Simulation summary

Within PBEsol, Sc2ZrN3 (#71) is found to have a shear modulus of 176 GPa and a Young's modulus of 422 GPa.
Within r²SCAN+U, CuMgV2O7 (#9) is found to have a shear modulus of 32 GPa and a Young's modulus of 84 GPa.
Within r2SCAN, Cu5GaP (#123) is found to have a shear modulus of 54 GPa and a Young's modulus of 143 GPa.
maricite-type AgMgVO4 was studied in r2SCAN, where its shear modulus equals 43 GPa and its Young's modulus equals 113 GPa.
Within r²SCAN+rVV10, Cu2BeGeTe4 (#82) is found to have a shear modulus of 31 GPa and a Young's modulus of 80 GPa.
Within r2SCAN, Fe8N (#139) is found to have a shear modulus of 83 GPa and a Young's modulus of 217 GPa.
ZnBe2S3 (#9) was studied in r2SCAN, where its shear modulus equals 55 GPa and its Young's modulus equals 138 GPa.
Within r2SCAN, Pt2NiGe (#69) is found to have a shear modulus of 62 GPa and a Young's modulus of 169 GPa.
Sc2SiS (#141) was studied in r²SCAN+rVV10, where its shear modulus equals 59 GPa and its Young's modulus equals 146 GPa.
SmRuC2 (#63) was studied in r2SCAN, where its shear modulus equals 97 GPa and its Young's modulus equals 246 GPa.
Within r2SCAN, ScZr3N4 (#65) is found to have a shear modulus of 168 GPa and a Young's modulus of 412 GPa.
Mn5Ge3 (#193) was studied in r²SCAN+rVV10, where its shear modulus equals 63 GPa and its Young's modulus equals 160 GPa.
NaMn(CO3)2 (#2) was studied in r²SCAN+U, where its shear modulus equals 38 GPa and its Young's modulus equals 95 GPa.
Within r2SCAN, W2Fe3Si (#194) is found to have a shear modulus of 136 GPa and a Young's modulus of 342 GPa.
Within r2SCAN, AuZn2 (I4/mmm) is found to have a shear modulus of 20 GPa and a Young's modulus of 56 GPa.
Within PBEsol, Mo3Al2C (P4132) is found to have a shear modulus of 92 GPa and a Young's modulus of 244 GPa.